Computed values

## cubic VB (vanadium monoboride) (Fm-3m, #225), uniaxial strain ∥ [110]: -2.25%
PET-OMat-S (machine-learned potential) results
ΔE vs. the undeformed cell: 4.419 meV/atom
axial stress under uniaxial loading (tensile positive): -6.628 GPa

## GaVC2 (P3m1, #156), under uniaxial strain of +3% in the [0001] direction
SevenNet-l3i5 (machine-learned potential) results
ΔE vs. the undeformed cell: 2.512 meV/atom
axial stress under uniaxial loading (tensile positive): 2.505 GPa